Computed values

DFT-r2SCAN predicts that a ZnCN2(110) slab [#122] (12.4 Å slab) has an electron affinity (EA) of 2.83 eV.
mBEEF predicts that the (10-10) surface of MgSc2SnO6 [P-3m1] (8.7 Å film) has an electron affinity (EA) of 3.84 eV.
DFT-PBEsol predicts that a thin film exposing the (100) face of ordered Cd0.5Hg0.5S (parent-cubic {110} orientation, thickness of about 10 Å, with replacement of the outermost sulfur by selenium) has an electron affinity (EA) of 4.62 eV.
rVV10 gives a 2D sheet of MgI2 [#156] (4-layer slab) an electron affinity (EA) of 3.16 eV.
DFT-HSE06 predicts that a MgCoO3(0001) slab [#148] (9.0 Å slab) has an electron affinity (EA) of 6.75 eV.
DFT-r2SCAN gives a CuTa2O6(100) slab [#2] (14.6 Å slab) (remark: not the ground state) an electron affinity (EA) of 4.97 eV.
DFT-r2SCAN predicts that the (100) surface of Si3C2Ge [Pmn21] (9.3 Å film) has an electron affinity (EA) of 4.71 eV.
DFT (LDA) predicts that the (001) surface of CaO2 [Immm] (6.8 Å film) has an electron affinity (EA) of 2.41 eV.